Computed values

BLYP gives Sr2NiGe (#160) a D(E) averaged from about 0.4 eV below to about 0.4 eV above EF of 0.790 states/eV per atom.
r²SCAN gives ordered Sr2PtCd3Al3.5Ga0.5 (#121) (remark: doubtful) a D(E) averaged from about 0.4 eV below to about 0.4 eV above EF of 0.403 states/eV per atom.
HSE gives a neutral palladium vacancy (VPd) (site 1 of 2) in Ba8Pt2Pd3 (#12) (periodic cell with 26 atoms) a D(E) averaged from about 0.4 eV below to about 0.4 eV above EF of 0.488 states/eV per atom.
r²SCAN predicts that neutral carbon in an interstitial position (C_i) in Mn3Ir (#221) (periodic cell with 32 atoms) has a D(E) averaged from about 0.4 eV below to about 0.4 eV above EF of 0.867 states/eV per atom, a spin polarization P close to the Fermi level of -20.38 %, a net spin magnetization integrated over the cell of 96.1 μB and a largest on-site spin moment of 4.049 μB.
HSEsol predicts that Ni3InSn5 (#191) has a D(E) averaged from about 0.4 eV below to about 0.4 eV above EF of 0.445 states/eV per atom.
GGA-PBEsol predicts that a neutral vanadium antisite on the hafnium site (site 3 of 4) in VHf4TaC6 (#1) (periodic cell with 36 atoms) has a D(E) averaged from about 0.4 eV below to about 0.4 eV above EF of 0.341 states/eV per atom.
r²SCAN gives a neutral copper antisite on the nickel site (CuNi) in LaNiCu2 (#160) (periodic cell with 32 atoms) a D(E) averaged from about 0.4 eV below to about 0.4 eV above EF of 0.555 states/eV per atom.
r²SCAN predicts that beryllium replacing tin (BeSn) in A15 Ta3Sn (doped with 25% beryllium) (remark: doubtful: the average over energy may be far from the value at the Fermi level itself, and can even change the other way) has a D(E) averaged from about 0.4 eV below to about 0.4 eV above EF of 0.962 states/eV per atom.
HSE predicts that titanium replacing scandium (TiSc) (next to 12 Al, 3 La and 1 Sc) in LaSc3Al8 (#8) (1 out of 9) has a D(E) averaged from about 0.4 eV below to about 0.4 eV above EF of 0.436 states/eV per atom.
HSEsol gives a neutral yttrium vacancy (VY) in LaYPS (#160) (periodic cell with 52 atoms) a D(E) averaged from about 0.4 eV below to about 0.4 eV above EF of 0.261 states/eV per atom.
MN12-SX gives Heusler NbRu2Al a D(E) averaged from about 0.4 eV below to about 0.4 eV above EF of 0.018 states/eV per atom.
AM05 predicts that a neutral barium vacancy (VBa) in BaPt2Au3 (#191) (periodic cell with 36 atoms) has a D(E) averaged from about 0.4 eV below to about 0.4 eV above EF of 0.492 states/eV per atom.
r²SCAN predicts that Zr2V3Al (R-3m) has a D(E) averaged from about 0.4 eV below to about 0.4 eV above EF of 1.484 states/eV per atom.
GGA-PBEsol predicts that a neutral calcium vacancy (VCa) in ordered CaIr2Ga1.5Al0.5 (#115) (periodic cell with 30 atoms) has a D(E) averaged from about 0.4 eV below to about 0.4 eV above EF of 0.443 states/eV per atom.
vdW-DF-cx gives a neutral O vacancy in BaLaO (P4/nmm) (24-atom cell) a D(E) averaged from about 0.4 eV below to about 0.4 eV above EF of 1.194 states/eV per atom.
LDA gives selenium replacing boron (SeB) in W2FeB2 (#127) (1 out of 12) a D(E) averaged from about 0.4 eV below to about 0.4 eV above EF of 0.644 states/eV per atom, a spin polarization P close to the Fermi level of -28.51 %, a net spin magnetization integrated over the cell of 7.35 μB and a largest on-site spin moment of 1.390 μB.